Simulation summary

PBE+D3(BJ) predicts that ordered AlP0.5As0.5 in R3m has a calculated minimum vertical band gap of 2.223 eV.